Calculated properties

Within DFT-r2SCAN, orthorhombic YCo₂GaC (Cmcm, No. 63) is found to have a volume of 13.7 Å³ per atom. Within r2SCAN+U+rVV10, cubic Rb₂LiMoCl₆(100) surface (Fm3̄m, No. 225) is found to have a surface energy of 0.36 J/m².